Simulation summary

Ti [P6/mmm, No. 191], +2% (101̄0) biaxial strain by r2SCAN => near-Fermi-level density of states (DOS, window half-width ≈ 0.2 eV) 0.831 states/eV per atom, E_strain 10.32 meV per atom, mean in-plane stress (negative in compression) 4.654 GPa
HfWSiPd [Pmmm] by LDA (VWN) => near-Fermi-level density of states (DOS, window half-width ≈ 0.2 eV) 0.562 states/eV per atom
InAlSb₂ [Amm2, No. 38], [100], [010] shear strain component = +4.5% by r2SCAN => near-Fermi-level density of states (DOS, window half-width ≈ 0.2 eV) 0.420 states/eV per atom, shear stress component 1.101 GPa
ZnGeN₂ [P6̄m2, No. 187] by LDA => near-Fermi-level density of states (DOS, window half-width ≈ 0.2 eV) 0.418 states/eV per atom
PbZnSe₂ [R3̄m, No. 166] by LDA (remark: doubtful) => near-Fermi-level density of states (DOS, window half-width ≈ 0.2 eV) 0.061 states/eV per atom
PtPdGeSi [P2₁/m, No. 11] by LDA => near-Fermi-level density of states (DOS, window half-width ≈ 0.2 eV) 0.285 states/eV per atom
AlAg [R3̄m, No. 166] by r2SCAN => near-Fermi-level density of states (DOS, window half-width ≈ 0.2 eV) 0.302 states/eV per atom, average vF 10.21 10⁵ m/s
Sn2Ge3Si3 [P3m1] by r2SCAN (remark: doubtful) => near-Fermi-level density of states (DOS, window half-width ≈ 0.2 eV) 0.023 states/eV per atom
WHfS₄ [I4̄, No. 82] by PBEsol => near-Fermi-level density of states (DOS, window half-width ≈ 0.2 eV) 0.880 states/eV per atom
Cu₃Al [P3̄m1, No. 164], at 2 GPa by PBE+SOC => near-Fermi-level density of states (DOS, window half-width ≈ 0.2 eV) 0.263 states/eV per atom, average vF 8.192 10⁵ m/s
Ni₄Si₃Ge [Pm, No. 6] by r2SCAN => near-Fermi-level density of states (DOS, window half-width ≈ 0.2 eV) 0.276 states/eV per atom
Li2IrMoO6 [R-3] by PBE => near-Fermi-level density of states (DOS, window half-width ≈ 0.2 eV) 0.479 states/eV per atom, spin polarization around the Fermi energy -65.72 %, largest local magnetic moment (spin contribution) 0.571 μ_B